Calculated properties

crystal  case  theory  remark  ¹⁷O NMR quadrupolar coupling parameter C_Q [MHz]
a-InGaZnO₄ (cooling rate 270 K/ps)  O atom (bonded to 1 In and 2 Ga; 3.24 Å from the defect) at interstitial H (charge +1; as a hydroxyl; nearest metals Zn at 2.4 Å, In at 2.6 Å, Ga at 2.6 Å, In at 2.8 Å and In at 2.9 Å)  HSE06 on r²SCAN geometries  such values missed their lab check; a learned potential made the glass  3.86